Simulation summary

Task: estimate the GW (G₀W₀@HSE06) result for AlScO₃ [Pmc2₁].
Answer: theoretical band gap 6.5 eV